DFT results

At the r2SCAN level, Ba$_{6}$MnNi (No. 163) (remark: not the ground state) shows a bulk modulus K of 11 GPa.
At the EAM (force field) level, Co$_{6}$Pd (No. 12) shows a lowest zone-centre optic mode frequency (negative when imaginary) of 96.65 cm^-1.
At the PET-OMat-S (machine-learned potential) level, CrIr$_{7}$ (No. 225) ((111) biaxial strain, ε$_{∥}$ = +3%, ε$_{⊥}$ = 0) shows an E$_{strained}$ − E$_{unstrained}$ of 56.39 meV per atom and an average in-plane stress (tensile positive) of 19.57 GPa.
According to HSE06, bismuth niobate (No. 13) has a calculated band gap E$_{g}$ of 3.36 eV. Experiment gives BiNbO4 (phase not stated) a band gap of 3.5 eV.
At the HSE06 level, Cu$_{2}$I$_{6}$LaNa (No. 148) (remark: doubtful) shows an electron effective mass m* of 1.19 m_e.
According to WC, GaAl3AsSb3 (P3m1) has a DOS near E$_{F}$ (about ±0.2 eV) of 0.037 states/eV per atom.
At the GW (G0W0@PBEsol) level, Zn6STe5 (P3m1) (+3% biaxial strain in the (10-10) plane, other dimensions held) shows a calculated band gap E$_{g}$ of 1.07 eV.
According to PET-OMat-S (machine-learned potential), Mg$_{5}$Ti$_{3}$ (No. 47) has an E$_{form}$ of 0.17 eV per atom.
At the PBEsol level, Al$_{2}$Co$_{3}$Fe (No. 123) (+1% axial strain in the [001] direction) shows a DOS near E$_{F}$ (about ±0.2 eV) of 0.400 states/eV per atom, a spin polarization near the Fermi level of 17.73 %, a highest spin moment of any atom of 2.765 Bohr magnetons, a magnetocrystalline anisotropy energy (MAE, easy axis positive) of 0.035 meV per atom, a MAE density (easy axis if positive) of 0.491 MJ/m³ and a M$_{orb}$ for the most magnetic atomic species of 0.051 Bohr magnetons.
At the HSE06+D3 level, C$_{6}$H$_{10}$Br$_{2}$HgN$_{2}$S$_{4}$ (No. 2) (under 6 GPa) shows a calculated lowest direct bandgap of 3.804 eV.
At the HSE06+D3 level, Al$_{2}$Cl$_{2}$SSe (No. 6) shows an energy at which optical absorption first reaches 10 per micrometre of 5.396 eV, a R at 589 nm of 10.63 %, a refractive index n (λ = 589 nm) of 1.968, a k (589 nm) of 0.000, a refractive index n (λ = 193 nm) of 2.844 and a k (193 nm) of 0.626.
At the r2SCAN level, NaCl-type cadmium telluride ((111)-plane biaxial strain: -0.75%) shows an a-axis lattice constant of 6.071 Å, a ρ$_{calc}$ of 7.127 g/cm^3, a ⟨d$_{NN}$⟩ of 3.035 Å, a shortest Cd nearest-neighbour distance of 3.035 Å, a maximum distance from Cd to its first-shell neighbors of 3.035 Å and a lattice strain perpendicular to the (111) planes of 0.803 %. In experiments on unstrained CdTe (F-43m), the density is 5.86 g/cm³ (300 K).
According to PBEsol, Ag$_{5}$In$_{2}$Sn (No. 139) has a DOS near E$_{F}$ (about ±0.2 eV) of 0.307 states/eV per atom.
At the PBEsol level, MgPb$_{2}$SSe$_{2}$ (No. 107) (remark: doubtful) shows a hole effective mass (harmonic mean over directions) of 0.536 m_e.
According to LDA (VWN), NbSe (P-6m2) (on the lattice of NbS) has a calculated band gap E$_{g}$ of 0.00 eV.
According to r2SCAN, GeIr (No. 194) has a bulk modulus K of 206 GPa.
According to PET-OMat-S (machine-learned potential), Hf3ZrIn2C2 (P3m1) has a cell volume per atom of 18.0 Å³/atom.
At the LDA level, Cl$_{4}$Cu$_{2}$Zn (No. 121) (remark: doubtful: it includes the strain energy of another functional's geometry) shows an E$_{form}$ of -0.84 eV per atom.
According to optPBE-vdW, C$_{10}$H$_{11}$NTe (No. 2) (under 2 GPa) has an electron effective mass m* of 1.77 m_e.
According to GLLB-SC, cotunnite (lead chloride) (strained +1.5% in shear between [010] and [100]) has an electron effective mass m* of 0.96 m_e.
According to LDA, TiSeS4 (P2/m) (remark: doubtful: it relaxed to a cell whose proportions differ from the given one's by over 8%) has a cell volume per atom of 18.7 Å³/atom.
According to LDA, AgCu$_{2}$Fe (No. 119) has a DOS near E$_{F}$ (about ±0.2 eV) of 0.853 states/eV per atom, an average Fermi velocity of 2.877 10⁵ m/s, a spin polarization near the Fermi level of -67.25 %, an arithmetic mean of the Voigt and Reuss shear moduli of 51.22 GPa, a modulus of elasticity (Hill average) of 139.9 GPa and a second-order elastic constant C$_{11}$ of 203.2 GPa.
At the HSEsol level, magnesium aluminate (No. 160) (-1.2% axial strain in the [11$\bar{2}$0] direction) shows an electron effective mass m* of 0.43 m_e.
At the PET-OMat-S (machine-learned potential) level, ordered Ta$_{0.5}$Nb$_{0.5}$Au$_{4}$Ag (No. 123) shows a cell volume per atom of 17.8 Å³/atom.